First-principles data

crystal  space group  case  functional  remark  magnetic moment [Bohr magnetons per atom]
CrAlBr6  -  sheet, on the lattice of CrFeBr6  PBE  -  0.38
Li2CoMn3O8  R3m, No. 160  (0001)-plane biaxial strain: +1%  PBEsol+U  -  0.43
CuIn2GeO6  P-6m2, No. 187  -  PBEsol+D3(BJ)  -  0.11
LiMnO2  R3m, No. 160  -  PBE  not the ground state  1.00
Mn2NiNb2O8  C2/c, No. 15  -  PBE+U  -  0.00
Fe9PtPd2  P4/mmm, No. 123  -  AM05  -  2.10
CuCrS2  R3m, No. 160  -  LDA  -  0.73
Ti4CoNi  F-43m  -  PBE  -  0.00